Computed values

Crystal, Space group, Method, net magnetic moment μ [μ_B/atom]
Si₃(NH₃)Cl₁₁N, P1, r2SCAN+D4, 0.00
Zr5FePt3, P63/mcm, r²SCAN, 0.00
KNaTe2, P63/mmc, r2SCAN+rVV10, 0.00
cerium gadolinium ruthenium carbide CeGdRu₆C₂, Fm3̄m, r²SCAN, 0.70
intermetallic Gd₂CoGa₈, P4/mmm, r²SCAN, 0.00
PbGeF8, I41/amd, r²SCAN, 0.00
IrNb3S6, P6322, r²SCAN, 0.00
CHCl3, Pnma, r2SCAN+D4, 0.00